DFT results

When one NO molecule in organosilicate glass (SiCOH) with CH3/Si = 2/3 (Si27C18O45H54 model) is calculated with rev-vdW-DF2 on r2SCAN+rVV10 geometries (remark: not checked against measurements; the glass is a bond-switching model; the search can miss sites where the gas takes an electron or reacts; in some cells one of the path's saddles is unconfirmed, so the barrier may be too low, or the top is approximate, as no saddle converged, or what the saddle joins is unconfirmed), the barrier to permeation (highest point of the easiest path through the glass, relative to the free gas, median over 5 cells) is 0.16 eV.

We ran r2SCAN+rVV10 on one Ne atom in a-SiN:H with 20 at.% H (Si44N62H26 model) (diffusion bottleneck in one simulation cell, ring of 9 Si + 9 N, center 1.67 Å from the nearest unperturbed host atom, closest contact d(Ne–H) = 2.04 Å) (remark: not checked against measurements; the glass is a bond-switching model) and found that its barrier to permeation (highest point of the easiest path through the glass, relative to the free gas) is 0.48 eV, its barrier to diffusion (highest point of the easiest path through the glass, relative to the lowest site) is 0.62 eV and its zero-point correction to the barrier to permeation is 0.03 eV.

We ran r2SCAN on r2SCAN+rVV10 geometries on one CO2 molecule in a-SiO2 with OH:Si = 1:6 (Si36O75H6 cell) (bottleneck aperture in one simulation box, ringed by 10 Si and 10 O atoms, centered 1.91 Å from the closest atom of the empty glass, 2.18 Å O-to-H closest contact) (remark: not checked against measurements; the glass is a bond-switching model) and found that its barrier to permeation (highest point of the easiest path through the glass, relative to the free gas) is 1.26 eV and its barrier to diffusion (highest point of the easiest path through the glass, relative to the lowest site) is 1.32 eV.

When one CO2 molecule in organosilicate glass (SiCOH) with one methyl group to three Si (modelled as Si30C10O55H30) (at one cell's bottleneck, centred 2.33 Å from the nearest atom of the undisturbed glass, closest contact O to H 2.23 Å) is calculated with r2SCAN+rVV10 (remark: not checked against measurements; the glass is a bond-switching model), the barrier to permeation (highest point of the easiest path through the glass, relative to the free gas) is -0.12 eV, the barrier to diffusion (highest point of the easiest path through the glass, relative to the lowest site) is 0.29 eV and the zero-point correction to the barrier to permeation is 0.02 eV.

When one Xe atom in hydrogenated amorphous carbon with 36 atomic percent hydrogen (simulated as C96H54) (bottleneck of a single cell, C21 ring, center 1.62 Å from nearest unperturbed host atom, min. contact Xe–H 2.14 Å) is calculated with rev-vdW-DF2 on r2SCAN+rVV10 geometries (remark: not checked against measurements; the glass is a bond-switching model), the barrier to permeation (highest point of the easiest path through the glass, relative to the free gas) is 4.16 eV and the barrier to diffusion (highest point of the easiest path through the glass, relative to the lowest site) is 2.91 eV.

We ran rev-vdW-DF2 on r2SCAN+rVV10 geometries on one CO2 molecule in amorphous SiCN:H with a hydrogen content of 21 at.% (simulation cell Si46N32C26H28) (remark: not checked against measurements; the glass is a bond-switching model; for the intact gas, which may also react with the glass; may be too low, as a cell with no path isn't counted; in some cells the gas reacts beyond the saddle) and found that its barrier to permeation (highest point of the easiest path through the glass, relative to the free gas, median over 2 cells) is 1.45 eV and its barrier to diffusion (highest point of the easiest path through the glass, relative to the lowest site, median over 2 cells) is 1.33 eV.

We ran r2SCAN+rVV10 on one H2 molecule in CH2-bridged OSG (SiCOH) with CH2 at 25% of the bridging sites (modeled as Si32C16O48H32) (passing through a ring of 7 Si and 7 O at one periodic cell's bottleneck, centred 2.48 Å from the nearest atom of the undisturbed structure, closest contact 2.25 Å between H of the gas and O of the glass) (remark: not checked against measurements; the glass is a bond-switching model) and found that its barrier to permeation (highest point of the easiest path through the glass, relative to the free gas) is 0.11 eV, its barrier to diffusion (highest point of the easiest path through the glass, relative to the lowest site) is 0.23 eV and its zero-point correction to the barrier to permeation is 0.10 eV.

We ran r2SCAN on r2SCAN+rVV10 geometries on one NO molecule in SiCO glass without hydrogen (carbon content 9 at.%, represented by Si42C10O64) (diffusion bottleneck in a single cell, its center 2.82 Å from the closest atom of the guest-free glass, closest contact d(N–O) = 2.87 Å) (remark: not checked against measurements; the glass is a bond-switching model; the search can miss sites where the gas takes an electron or reacts; what the saddle joins is unconfirmed; the top is approximate, as no saddle converged) and found that its barrier to permeation (highest point of the easiest path through the glass, relative to the free gas) is -0.02 eV and its barrier to diffusion (highest point of the easiest path through the glass, relative to the lowest site) is 0.12 eV.

When one NO molecule in amorphous phosphosilicate with a 1:8 phosphorus-to-silicon atom ratio (represented by Si32P4O74) (at one supercell's bottleneck, ringed by 9 Si, 1 P and 10 O atoms and centred 2.04 Å from the nearest atom of the empty host, with a closest N–O contact of 2.55 Å) is calculated with r2SCAN on r2SCAN+rVV10 geometries (remark: not checked against measurements; the glass is a bond-switching model; the search can miss sites where the gas takes an electron or reacts), the barrier to permeation (highest point of the easiest path through the glass, relative to the free gas) is 0.77 eV and the barrier to diffusion (highest point of the easiest path through the glass, relative to the lowest site) is 0.87 eV.

We ran PBE0-D3(BJ) on r2SCAN+rVV10 geometries on one Ne atom in amorphous Si3N4 (remark: not checked against measurements; a learned potential made the glass; in some cells the top is approximate, as no saddle converged) and found that its barrier to permeation (highest point of the easiest path through the glass, relative to the free gas, median over 5 cells) is 4.49 eV and its barrier to diffusion (highest point of the easiest path through the glass, relative to the lowest site, median over 5 cells) is 4.10 eV.

We ran r2SCAN on r2SCAN+rVV10 geometries on one H2 molecule in glassy Al2O3 (passing through a ring of 5 Al and 5 O at one periodic cell's bottleneck, centred 1.83 Å from the nearest atom of the undisturbed structure, closest contact 1.95 Å between H of the gas and O of the glass) (remark: not checked against measurements; a learned potential made the glass) and found that its barrier to permeation (highest point of the easiest path through the glass, relative to the free gas) is 2.01 eV and its barrier to diffusion (highest point of the easiest path through the glass, relative to the lowest site) is 1.72 eV.

We ran PBE0-D3(BJ) on r2SCAN+rVV10 geometries on one NH3 molecule in amorphous SiBCN with 8 at.% H (Si28B24N54C8H10 model) (at the bottleneck of one cell, ring of 4 Si, 5 B and 9 N atoms, centered 1.65 Å from the nearest atom of the unperturbed glass, shortest contact N–H 1.84 Å) (remark: not checked against measurements; the glass is a bond-switching model; for the intact gas, which may also react with the glass; a lower path may be missing) and found that its barrier to permeation (highest point of the easiest path through the glass, relative to the free gas) is 0.16 eV and its barrier to diffusion (highest point of the easiest path through the glass, relative to the lowest site) is 1.54 eV.

We ran rev-vdW-DF2 on r2SCAN+rVV10 geometries on one CH4 molecule in hydrogenated amorphous silicon, with 10% H (modelled as H12Si108) (at one cell's bottleneck, centred 1 Å from the nearest atom of the undisturbed glass, closest contact H to Si 2.10 Å) (remark: not checked against measurements; a learned potential made the glass; bonds of the glass change; what the saddle joins is unconfirmed; the barrier is only a lower bound for its path; one of the path's saddles is unconfirmed, so the barrier may be too low; a lower path may be missing) and found that its barrier to permeation (highest point of the easiest path through the glass, relative to the free gas) is 4.56 eV and its barrier to diffusion (highest point of the easiest path through the glass, relative to the lowest site) is 4.88 eV.

When one He atom in low-density amorphous SiO2 (passing through a ring of 9 Si and 9 O at one periodic cell's bottleneck, centred 2.86 Å from the nearest atom of the undisturbed structure, closest contact 2.88 Å between He of the gas and O of the glass) is calculated with r2SCAN+rVV10 (remark: not checked against measurements; the glass is a bond-switching model), the barrier to permeation (highest point of the easiest path through the glass, relative to the free gas) is -0.01 eV, the barrier to diffusion (highest point of the easiest path through the glass, relative to the lowest site) is 0.03 eV and the zero-point correction to the barrier to permeation is 0.02 eV.

We ran rev-vdW-DF2 on r2SCAN+rVV10 geometries on one Kr atom in fluorosilicate glass (SiOF) with 7% F (modelled as Si36F8O68) (remark: not checked against measurements; the glass is a bond-switching model) and found that its barrier to permeation (highest point of the easiest path through the glass, relative to the free gas, median over 5 cells) is 1.01 eV and its barrier to diffusion (highest point of the easiest path through the glass, relative to the lowest site, median over 5 cells) is 1.25 eV.

When one He atom in glassy HfSiO4 (at one supercell's bottleneck, ringed by 3 Hf, 4 Si and 7 O atoms and centred 1.92 Å from the nearest atom of the empty host, with a closest He–O contact of 2.16 Å) is calculated with r2SCAN+rVV10 (remark: not checked against measurements; a learned potential made the glass), the barrier to permeation (highest point of the easiest path through the glass, relative to the free gas) is 0.71 eV, the barrier to diffusion (highest point of the easiest path through the glass, relative to the lowest site) is 0.76 eV and the zero-point correction to the barrier to permeation is 0.07 eV.